Computed values

Crystal	Symmetry	measured	Method	C33 [GPa]	C44 [GPa]	C66 [GPa]
tetragonal Li2B4O7	I4_1cd	C33 = 53.9 GPa (single crystal), C44 = 58.5 GPa (tetragonal (4mm), single crystal), C66 = 47.5 GPa (single crystal, 298 K)	PBE0	41.8	57.9	58.9
orthorhombic SmScO3	Pnma	-	MS2	298	87.0	104
V2AlC MAX phase	P6_3/mmc	-	r2SCAN0	358	164	140
sylvanite AgAuTe4	-	-	LAK	63.1	12.0	16.0